Calculations on the recoil ejection of F from the surface of initially bare diamond(100), with symmetric dimers (2×1), then modified (added F: 2.0 per nm²) (outermost F coordinated to 1 C of the surface, kicked straight out along the normal, lateral cell area 1.01 nm², 0 K) with PBEsol on r2SCAN geometries (remark: the same calculation in r2SCAN missed its lab check on differences between elements' cohesive energies) yield an unrelaxed binding energy of F (cost of removal as a neutral atom, all atoms fixed) of 5.70 eV.
Calculations on the recoil ejection of InF from the surface of initially bare amorphous InGaZnO4, with O replaced by 2 F at 7.7 per nm² (kick along the outward normal to the group InF as a whole with ligands that it shared with its neighbours, which has 2 In-O, 3 In-F and 1 F-Zn bonds to the surface and whose In lies 1.78 Å below the highest atom, 1.16 nm² cell at 0 K) with r2SCAN+rVV10 on r2SCAN geometries (remark: not checked against measurements; a learned potential made the glass) yield an unrelaxed removal energy of neutral InF (all atoms fixed) of 9.72 eV.
Calculations on the recoil ejection of Br from the surface of monoclinic HfO2(-111), initially bare, with 0.8 HBr per nm² added (T = 0 K, cell area A = 1.31 nm², outward recoil ⊥ surface, outermost Br bound to 3 substrate Hf atoms) with r2SCAN+rVV10 on r2SCAN geometries (remark: not checked against measurements) yield an unrelaxed binding energy of Br (cost of removal as a neutral atom, all atoms fixed) of 5.20 eV.
Calculations on the recoil ejection of MoCl2 from the surface of Cl-modified Mo(110) (7.2 Cl nm⁻² added to the bare surface) (kick along the outward normal to the group MoCl2 as a whole with ligands that it shared with its neighbours, which has 10 Mo-Mo and 4 Cl-Mo bonds to the surface and whose Mo lies 1.90 Å below the highest atom, 0.84 nm² cell at 0 K) with RPBE on r2SCAN geometries (remark: the same calculation in r2SCAN missed its lab check on differences between elements' cohesive energies) yield an unrelaxed removal energy of neutral MoCl2 (all atoms fixed) of 8.84 eV.